Computed values

Crystal, Case, Functional, Remark, Result
Si–O bond breaking mediated by two HF in the SiO2 model compound Si(OSiH3)3-OSiH3 in water, "microsolvated by 3 additional H2O, c(preassociated etchant) = 1 mol/L, associative path", ωB97M-V/C-PCM//B3LYP-D4, this method missed its lab check; the change with temperature is unreliable, common logarithm of the transition-state theory (TST) rate per bond per second with 1 molar pre-associated etchant at 80 °C -0.5
aqueous cleavage of the Si-Cl bond of Si(SiH3)3-Cl (a cluster model of silicon after a halogen's etch) by HO2⁻ (keeping its O-O bond), "associative attack at 1 molar etchant, with 3 more water molecules included explicitly", PBE0-D3(BJ)/SMD//B3LYP-D4, "this method missed its lab check; the change with temperature is unreliable; rough, as its top isn't a saddle", base-10 logarithm of the per-bond Eyring rate in s⁻¹ at 80 °C and an etchant concentration of 1 mol L⁻¹ 8.0
aqueous HF attack on the In-O bond joining In(OH)2(H2O) and OSn(OH)3 in a cluster model of an In/Ga/Zn/Sn oxide like IGZO or ITO, "with 3 extra explicit water molecules and 1 M etchant, route where the new group first attaches to the metal", PBE0-D3(BJ)/SMD//B3LYP-D4, "this method missed its lab check; the change with temperature is unreliable; the metal has fewer neighbors than in many solids, so may react far more easily than its film; the metal may hold too few waters; ωB97M-V's barriers on metals are below measured ones; forms with a further bridge, which can be much lower, were left out", base-10 logarithm of the per-bond Eyring rate in s⁻¹ at 80 °C and an etchant concentration of 1 mol L⁻¹ 6.8
aqueous reaction of HF with GeF3-NH2 (a model cluster for the oxidised surface of germanium nitride) that breaks the Ge–N bond, "associative attack at 1 molar etchant, with 3 more water molecules included explicitly", ωB97M-V/C-PCM//B3LYP-D4, this method missed its lab check; the change with temperature is unreliable, base-10 logarithm of the per-bond Eyring rate in s⁻¹ at 80 °C and an etchant concentration of 1 mol L⁻¹ -1.4
the aqueous cleavage of the Si-N bond of SiF3-NHSiH3 (a cluster model of silicon nitride) by water, "1 further explicit water, in pure water, associative path", DLPNO-CCSD(T)/CBS//B3LYP-D4 plus ωB97M-V/SMD solvation, this method missed its lab check; the change with temperature is unreliable; ωB97M-V's Si-N barriers are far below those from measured etch rates, "log10 k (Eyring, per bond, k in s⁻¹, 80 °C, pure water) 1.1; log10 k (Eyring, per bond, k in s⁻¹, 160 °C, pure water) 1.7"
NH3-facilitated water attack on cluster-modeled SiGe (Ge(SiH3)2(OH)-SiH3) with Ge-Si bond rupture in an aqueous medium, "associative attack at 1 molar etchant, with 3 more water molecules included explicitly", PBE0-D3(BJ)/SMD//B3LYP-D4, this method missed its lab check; the change with temperature is unreliable; ωB97M-V's barriers for Ge and SiGe are far above those from measured etch rates, base-10 logarithm of the per-bond Eyring rate in s⁻¹ at 80 °C and an etchant concentration of 1 mol L⁻¹ -6.1
the aqueous cleavage of the Si-O bond of Si(OH)2F-OH by water (helped by H3PO4), "3 further explicit waters, etchant at 1 mol/L, associative path", ωB97M-V/C-PCM//B3LYP-D4, this method missed its lab check; the change with temperature is unreliable, base-10 logarithm of the per-bond Eyring rate in s⁻¹ at 80 °C and an etchant concentration of 1 mol L⁻¹ 1.7; base-10 logarithm of the per-bond Eyring rate in s⁻¹ at 160 °C and an etchant concentration of 1 mol L⁻¹ 1.6
the aqueous cleavage of the Si-H bond of Si(SiH3)3-H (a cluster model of silicon) by water, "2 further explicit waters, in pure water, direct path with no adduct", LC-ωPBE-D3(BJ)/SMD//B3LYP-D4, this method missed its lab check; the change with temperature is unreliable, "log10 k (Eyring, per bond, k in s⁻¹, 80 °C, pure water) -12.7; log10 k (Eyring, per bond, k in s⁻¹, 160 °C, pure water) -9.6"
the aqueous cleavage of the Si-O bond of Si(OSiH3)F2-OSiH3 (a cluster model of SiO2) by H3PO4, "no further explicit waters, etchant at 1 mol/L, associative path", ωB97M-V/C-PCM//B3LYP-D4, this method missed its lab check; the change with temperature is unreliable, base-10 logarithm of the per-bond Eyring rate in s⁻¹ at 80 °C and an etchant concentration of 1 mol L⁻¹ 1.9; base-10 logarithm of the per-bond Eyring rate in s⁻¹ at 160 °C and an etchant concentration of 1 mol L⁻¹ 2.1
"WO2(OH)–OWO2OH + H2O (aqueous W–O cleavage, WO3 cluster model)", "no further explicit solvent waters, etchant at 1 M, hydrolysis pathway", r2SCAN-D4/SMD//B3LYP-D4, "this method missed its lab check; the change with temperature is unreliable; the metal has fewer neighbors than in many solids, so may react far more easily than its film; the metal may hold too few waters; ωB97M-V's barriers on metals are below measured ones; forms with a further bridge, which can be much lower, were left out", "log10 k (Eyring, per bond, k in s⁻¹, 80 °C, pure water) 9.1; log10 k (Eyring, per bond, k in s⁻¹, 160 °C, pure water) 8.8"
the aqueous cleavage of the Si-N bond of SiH(OH)2-NHSiH3 (a cluster model of silicon nitride) by water (helped by NH3), "3 further explicit waters, etchant at 1 mol/L, associative path", PBE0-D3(BJ)/SMD//B3LYP-D4, this method missed its lab check; the change with temperature is unreliable; ωB97M-V's Si-N barriers are far below those from measured etch rates, base-10 logarithm of the per-bond Eyring rate in s⁻¹ at 80 °C and an etchant concentration of 1 mol L⁻¹ 3.7
reaction of Si(NHSiH3)2F-NHSiH3 (cluster model of silicon nitride) with acetic acid in water that cleaves the Si-N bond, "associative attack at 1 molar etchant, with 3 more water molecules included explicitly", PBE0-D3(BJ)/SMD//B3LYP-D4, this method missed its lab check; the change with temperature is unreliable; ωB97M-V's Si-N barriers are far below those from measured etch rates, base-10 logarithm of the per-bond Eyring rate in s⁻¹ at 80 °C and an etchant concentration of 1 mol L⁻¹ 3.2